Computed values

Ba-doped SrTiO3 perovskite (4 Ba replacing Sr per 8 f.u.), one quasi-random cell, (001) film clamped to the lattice of LaNiO3, space group P42mc | r2SCAN+rVV10 (remark: not checked against measurements; functionals give different forms of the perovskite cell; for one orientation of the dopants) | mean distance between strontium and its coordinating neighbours: 2.671 angstrom | minimum bond length around Sr: 2.562 angstrom | effective coordination number of Sr: 9.7 | Δr_max(Sr) from the ideal site: 0.36 angstrom | mean distance between barium and its coordinating neighbours: 2.803 angstrom | minimum bond length around Ba: 2.715 angstrom
SrHfO3 (perovskite), (001) film, -1% epitaxial strain, P21/m structure | r2SCAN+rVV10 (remark: not checked against measurements) | mean distance between strontium and its coordinating neighbours: 2.668 angstrom | minimum bond length around Sr: 2.489 angstrom | effective coordination number of Sr: 8.1 | Δr_max(Sr) from the ideal site: 0.16 angstrom | mean distance between hafnium and its coordinating neighbours: 2.071 angstrom | minimum bond length around Hf: 2.062 angstrom
Ti-site co-substituted SrTiO3 perovskite (1 Zn + 2 Ta, 4-f.u. cell), most stable arrangement identified, P1 cell fully relaxed at 0 GPa | r2SCAN+rVV10 (remark: not checked against measurements) | mean distance between strontium and its coordinating neighbours: 2.728 angstrom | minimum bond length around Sr: 2.509 angstrom | effective coordination number of Sr: 10.2 | Δr_max(Sr) from the ideal site: 0.12 angstrom | mean distance between tantalum and its coordinating neighbours: 1.978 angstrom | minimum bond length around Ta: 1.928 angstrom
perovskite SrTiO3, (111) film clamped to the lattice of BaSnO3, space group Cc | r2SCAN+rVV10 (remark: not checked against measurements) | mean distance between strontium and its coordinating neighbours: 2.780 angstrom | minimum bond length around Sr: 2.607 angstrom | effective coordination number of Sr: 10.5 | Δr_max(Sr) from the ideal site: 0.26 angstrom | mean distance between titanium and its coordinating neighbours: 1.929 angstrom | minimum bond length around Ti: 1.840 angstrom